Computed values

r2SCAN gives cubic Cu3BiS4 (space group P-43m) a volume of 20 Å³ per atom. r2SCAN predicts that Ba2SrLu4O9 (space group R32) has a volume of 16 Å³ per atom.